Simulation summary

When a nanosheet of ordered Bi2Te1.5S1.5 is calculated with DFT-LDA (remark: doubtful: it includes the strain energy of another functional's geometry), the E_mix (reference: Bi2Te3 and Bi2S3 sheets of the same type) is 41.55 meV per atom.